Simulation summary

r²SCAN+rVV10 with PBEsol's Born charges and ε∞ gives Ca-substituted rocksalt BaO (1 Ca_Ba per 16-f.u. cell) (unstressed R3m cell, pseudocubic setting a ≤ b ≤ c, monodomain, constant strain, 0 K) (remark: not checked against measurements; seems to include a switch that may be irreversible; the cell is polar, so this may be a frozen ferroelectric's response) a large-signal permittivity along c over ±1 MV/cm of 81.1, an induced polarization P_ind at E = 1 MV/cm (along c, stiffer polarity) of 4.47 μC/cm², a stored energy density at 1 MV/cm along c (stiffer field polarity) of 1.96 J/cm³, a polarization change ΔP from 0 to 1 MV/cm along the softer of the ±c directions of 9.70 μC/cm² and a stored energy density at 1 MV/cm along c (softer field polarity) of 1.90 J/cm³.
hybrid DFT (HSE06) predicts that a rhodium-on-lead substitution in rhombohedral Pb2ZrTiO6 in R3m (substitutional site 3a, coordination number 9 with O ligands, mean bond length at the site 2.77 Å) (remark: a further charge may be stable) has a most positive thermodynamically stable charge state of 4 e and a lowest value of q among the stable charge states of -1 e.
DFT (r2SCAN) gives Ti substituting for Co at the Σ5 (310)[001] symmetric tilt grain boundary in fluorite CoSi2 (most stable solute configuration, Γ = 1/0.89 atoms/nm²) (remark: a lower, rearranged form isn't counted) a nearest Si neighbor distance of the Ti solute of 2.51 Å, a nearest Co neighbor distance of the Ti solute of 2.67 Å, a Bader charge of the titanium solute of 1.32 e and a Voronoi volume V_V of solute Ti of 13.4 Å³.
B3LYP-D4/C-PCM gives the first intermediate in the aqueous cleavage of the Ge-O bond of Ge(OH)F2-OSiH3 (a cluster model of SiGe's oxide) by HF with H3O⁺ (3 further explicit waters, etchant at 1 mol/L, its parts already together, associative path; at this point: adduct) a length of the Ge–O bond to the leaving group of 1.789 Å.
ωB97M-V//ωB97X-D3(BJ) predicts that Hf(N(CH3)2)4 + N2H4 → Hf(N(CH3)2)3(NH2NH) + HN(CH3)2 (gas phase) has an Eckart κ(T) for the highest transition state at T = 100 °C of 1, an Eckart κ(T) for the highest transition state at T = 200 °C of 1, an Eckart κ(T) for the highest transition state at T = 300 °C of 1 and an Eckart κ(T) for the highest transition state at T = 400 °C of 1.
DFT (PBEsol) gives polar orthorhombic ZrO2 (space group 29) with cation-site Lu at 6.25% and compensating O vacancies on 1.56% of the O sublattice ((111) thin film, in-plane biaxial strain 0%, one Zr30Lu2O63 quasirandom supercell, homogeneous ferroelectric switching along the polar/spacer layer-exchange path) (remark: the same calculation in r2SCAN+rVV10 missed its lab check; real films switch at far lower fields) an E_c (intrinsic, max. path slope, forward) of 7.8 MV/cm and a theoretical intrinsic coercivity from the steepest slope of the polarization-reversal path, backward of 6.7 MV/cm.
r²SCAN molecular dynamics predicts that the recoil ejection of H from the surface of AlN(10-10) with every top-layer Al capped by one F and every top-layer N capped by one H (single trajectory, H bonded to 1 surface N atom and 0.64 Å lower than the highest atom, given 5.507 eV of kinetic energy along the outward normal, 0.93 nm² supercell, T = 0 K) has a peak magnitude of the restoring force acting on the H recoil of 5.01 eV/Å, a displacement of H along the outward surface normal at the maximum restoring force of 0.44 Å, an exit angle relative to the surface normal as the hydrogen breaks free of 21 degrees, an E_kin,∥(H) on clearing the surface of 0.03 eV, a lattice kinetic energy as the departing H atom clears the slab of 0.17 eV and a maximum atomic displacement in the slab as the H atom clears the surface of 0.06 Å.
ωB97M-V//r²SCAN+rVV10 predicts that the reaction O-H* + O-ZnCl* → (O)2Zn* + HCl (later ligand exchange; following O-H* + ZnCl2 → O-ZnCl* + HCl; the grafted Zn is bonded to one O and one OH of the surface) on amorphous SiO2 with 4.1 OH groups per square nanometer (lateral cell area of 1.45 nm²) (remark: r2SCAN+rVV10 missed its lab check on barriers; a lower path may exist; may be largely strain; one patch of a glass that a learned potential made; the saddle may be that of another motion) has an activation barrier of 1.51 eV, a reverse activation barrier measured from the adsorbed final state of 0.12 eV and an overall barrier height, largest energy difference between any state and a later, higher one, counting desorption of 1.88 eV.
HSE06 on r²SCAN+rVV10 geometries predicts that the tetragonal P42/nmc phase of Hf0.5Zr0.5O2 with 1.56% of the O sublattice left vacant without charge compensation (film constrained in plane to the (111) net of the polar phase, biaxially strained by 0%, own lowest-energy orientation, alloy modeled by one Hf16Zr16O63 SQS) (remark: the same calculation in r2SCAN+rVV10 missed its lab check) has a relative energy with respect to the ferroelectric Pca2_1 film of 52.1 meV per formula unit.
r²SCAN+rVV10 gives the reaction SbH* → Sb* + H* (decomposition of an adsorbed fragment; the group's H moves to a surface Ge atom that is bonded to its site) bridging neighbouring atoms of two dimers in one row (Ge and Ge) on otherwise clean Si(001)-2×1, with its top layer of Ge (2.36 nm² cell) (remark: not checked against measurements; a state with two lone dangling bonds may have a lower, spin-polarized form) a total-energy change on reaction of -0.23 eV.
hybrid DFT (HSE06) predicts that a zinc-on-yttrium substitution in cubic Y2O3 (Y site in a shell of 6 O, mean radius 2.28 Å, charge states +2 and +1 with net moments of 3 μB and 2 μB respectively, the +1 state being metastable) (remark: the same atoms are lower as another defect; the spin is unsure; the host also self-traps holes; such energies were too low in their lab check) has an optical ionization energy (vertical) for hole detrapping from charge +2 of 1.58 eV.
HISS predicts that an aluminum-on-gallium substitution paired with a lithium-on-zinc substitution in monoclinic InGaZnO4 in P2/m (ordered-cation model, N↑ − N↓ equivalent to 2 μB at q = +1 and 1 μB at q = 0) (remark: the pair isn't bound at some charges; such values missed their lab check) has a vertical photoluminescence energy for electron capture at charge +1 of 1.86 eV and an optical ionization energy (vertical) for hole detrapping from charge +1 of 2.18 eV.
DFT (r2SCAN) gives polar orthorhombic (Pca21) HfO2 with Ca on 3.12% of the cation sites and Mo on 3.12% of the cation sites (stress-free, one quasi-random Hf30CaMoO64 cell, single domain, axis 1 the long one and 3 along the polarization as counted from fluorite) (remark: not checked against measurements) an elastic constant C44 of 91 GPa, an elastic constant C55 of 84 GPa and an elastic constant C66 of 127 GPa.
binary-encounter-Bethe (BEB) theory on G0W0 levels//ωB97X-D3(BJ) gives gaseous SnHMe (name: hydrido(methyl)tin) (remark: not checked against measurements) a total electron ionization cross section at 10 eV of 0.482 Å², a total electron ionization cross section at 12 eV of 1.34 Å², a total electron ionization cross section at 15 eV of 2.61 Å², a total electron ionization cross section at 20 eV of 4.84 Å², a total electron ionization cross section at 30 eV of 7.35 Å² and a total electron ionization cross section at 50 eV of 8.69 Å².
PBEsol on HSE06 geometries predicts that a silicon interstitial in 4H-SiC (spin-1/2 defect in the +1 charge state, near-C1 symmetry, 4H host) (remark: this charge is never the stable one; probably depends on the cell's size; sensitive to the k-mesh) has a total carbon spin population of 0.29 electrons and a total silicon spin population of 0.71 electrons.
r²SCAN+rVV10 gives the band of the Hf-O stretch of OH bonded to two Hf (mixed with the antisymmetric Hf-O stretch of O bonded to three Hf and Mo; one mode per cell) at the reacting site after the step O-H* + MoF6 → O-MoF5* + HF on hydroxylated (-111) surface of monoclinic HfO2 with 2.3 terminal OH/nm² and 2.3 bridging OH/nm² (A_cell = 1.3 nm²) (remark: such values missed their lab check in r2SCAN+rVV10; other bonds also changed, which the equation doesn't show; the product may have lower forms; less sure, as it couples to atoms that were held) an ω_harm of 582 cm-1.
DD-PBE0 on HSE06 geometries predicts that a fluorine-on-oxygen substitution paired with a phosphorus-on-silicon substitution in hafnon (HfSiO4) (charge +1, spin 1/2, about Cs symmetry, nucleus: Hf with 7 O at 2.09 to 2.26 Å and 1 F at 2.22 Å, 3.52 Å from the atom with the most spin) (remark: this charge is never the stable one) has an atomic spin population (Voronoi partitioning) of 0.011 electrons.
DFT (r2SCAN) predicts that an O atom (bonded to 2 In and 2 Ga; 3.22 Å from the defect) at an O vacancy holding two H (charge 0; as two H on metals; the missing O was bonded to 1 In and 2 Ga; nearest metals Ga at 2.1 Å, In at 2.1 Å, Ga at 2.4 Å, Ga at 3.2 Å and In at 3.7 Å) in amorphous In-Ga-Zn oxide (In:Ga:Zn = 3:2:1) (remark: such values missed their lab check; a learned potential made the glass) has a C_Q(¹⁷O) of 3.52 MHz and an electric field gradient asymmetry parameter of 0.66.
RPBE on r²SCAN geometries gives Bi_i in amorphous W36Si14N50 (inserted into the largest voids, then relaxed, average over sites) (remark: the same calculation in r2SCAN missed its lab check; a learned potential made the glass; an estimate, as the glass settled further at some sites; a lower path may be missing; the glass settled further at some sites; single hops understate the barrier to diffusion) a solution energy at the saddle point of the lowest-barrier hop, relative to bulk Bi of 3.92 eV.
hybrid DFT (HSE06) predicts that a Si monovacancy near the interface between Si2N2O and Si(001) (site with 4 bonded Si neighbours, 5.0 Å into Si from interface 2) (remark: one site in one model; a nearby site is lower; a lower state of another sort isn't counted; its rebonding leaves an atom further out short of a bond; not converged with the cell's size; this method missed its lab check) has an effective U for charge state +1 of 0.02 eV and an effective U for charge state 0 of 0.97 eV.
binary-encounter-Bethe (BEB) theory on Hartree-Fock orbitals with an ωB97M-V threshold gives gaseous ZnMe(SH) (name: methyl(sulfanyl)zinc) (remark: this method missed its lab check) a peak value of the total electron ionisation cross-section Q_ion of 9.88 Å².
r²SCAN+rVV10 gives Nb/Ni(100) (single adatom) (remark: this method missed its lab check on barriers) a minimum activation energy for surface diffusion by hopping of 0.878 eV and an exchange diffusion barrier with a surface atom of 1.100 eV.
HSE06 on r²SCAN geometries gives an O atom (bonded to 1 Ga and 3 Zn; 2.71 Å from the defect) at an O vacancy holding one H (charge +1; as H on metal; the missing O was bonded to 4 Zn; nearest metals Zn at 1.9 Å, Zn at 2.0 Å, Zn at 2.0 Å, Zn at 2.4 Å and Zn at 3.1 Å) in amorphous GaZnO_x (Ga/Zn = 1/5) (remark: such values missed their lab check; a learned potential made the glass) a C_Q(¹⁷O) of 2.52 MHz.
DFT (PBEsol) predicts that a single lead adatom supported on monolayer PtS2 in the 1T phase (remark: the same calculation in r2SCAN+rVV10 missed its lab check on barriers) has a minimum activation energy for surface diffusion by hopping of 0.064 eV.
optB88-vdW//rev-vdW-DF2 predicts that the reaction Co(iPr-amd)2* → Co(CH3CH(CH2)NC(CH3)NCH(CH3)CH3)(iPr-amd)* + H* on Co/Si-terminated CoSi(100) precovered with 5.1 Cl per nm² (1.56 nm² cell, iPr-amd: N,N'-diisopropylacetamidinate) (remark: the same calculation in rev-vdW-DF2 missed its lab check on clean surfaces' barriers; the surface itself rearranges; the layer rearranges into a higher form than its reference, and a lower one may exist; the clean surface was searched harder than the layer; it binds differently on the clean surface) has a ΔE_a,app (covered − clean), with gas-phase reference states of 3.21 eV.
r²SCAN+rVV10 predicts that one Nb atom on free-standing monolayer 1H-MoTe2 with O in place of one Te of the upper face (remark: this method missed its lab check) has a binding energy at the most stable site, relative to the free atom (positive = bound) of 5.33 eV, an energy at the most stable site relative to bulk Nb of 1.43 eV and a ΔE at the most stable site, relative to an adatom on the defect-free sheet of -3.17 eV.
G0W0@ωB97X-D3(BJ)//ωB97X-D3(BJ) predicts that gaseous CF3CHFCHF2 (name: 1,1,1,2,3,3-hexafluoropropane) has a binding energy of the occupied level numbered 1 from the HOMO, degenerate sets counted once of 13.4 eV, a binding energy of the occupied level numbered 2 from the HOMO, degenerate sets counted once of 14.2 eV, a binding energy of the occupied level numbered 3 from the HOMO, degenerate sets counted once of 15.4 eV, a binding energy of the occupied level numbered 4 from the HOMO, degenerate sets counted once of 15.8 eV, a binding energy of the occupied level numbered 5 from the HOMO, degenerate sets counted once of 16.4 eV and a binding energy of the occupied level numbered 6 from the HOMO, degenerate sets counted once of 16.7 eV.
ωB97X-D3(BJ) gives the exit-channel complex of the protolysis SiF4(g) + CH3C(O)OH(g) → SiF3OC(CH3)(O)(g) + HF(g) (spin singlet) a distance between the H and F atoms that become bonded in the reaction of 0.95 Å and a Mayer bond order of the new H–F bond made by the reaction of 0.93.
HISS + one-dimensional multiphonon theory with HSE06 coupling predicts that a nitrogen-on-oxygen substitution in bixbyite In2O3 in Ia-3 (M_tot = 2 μ_B at q = +3, M_tot = 1 μ_B at q = +2) (remark: from an extrapolated curve; such values missed their lab check badly, and real capture can be far faster) has a direct multiphonon electron capture cross-section at 300 K, charge state +3 of 1.3e-14 cm².
r²SCAN on PBEsol geometries predicts that randomly distributed substitutional Ir on Cu sites in tetragonal CuAl2 in I4/mcm (concentration 36% on the copper sublattice, 11.9 per 100 sites overall) has a rough proportion of the projected density of states (PDOS) at the Fermi energy due to copper of 28 %, a rough proportion of the projected density of states (PDOS) at the Fermi energy due to aluminum of 38 % and a rough proportion of the projected density of states (PDOS) at the Fermi energy due to iridium of 34 %.
r²SCAN+rVV10 predicts that an orthorhombic (Pca2_1) ZrO2(111) ferroelectric capacitor with Ru(0001) electrodes at zero bias (6 cation planes thick, hcp Ru strained to fit the film, abrupt single-domain model, polarization counted from cubic fluorite, with 1 O added for each outermost cation at its top interface, polarized away from the top interface) (remark: not checked against measurements) has an out-of-plane polarization at the film center normalized to the bulk value of 73 %.
LAK on r²SCAN geometries predicts that a Ga atom (bonded to 4 O; 3.75 Å from the defect) at an O vacancy holding one H (charge -1; as H on metal; the missing O was bonded to 2 Ga and 1 Zn; nearest metals Ga at 1.6 Å, Zn at 1.7 Å, Ga at 1.9 Å, Ga at 2.9 Å and Zn at 3.4 Å) in amorphous In-Ga-Zn oxide (In:Ga:Zn = 1:3:2) (remark: such values missed their lab check; a learned potential made the glass; it may ionize in a larger cell; metals trap two of the electrons, and in HSE06 such forms are almost never as stable as charge +1) has a ⁷¹Ga quadrupolar coupling constant C_Q of 20.6 MHz.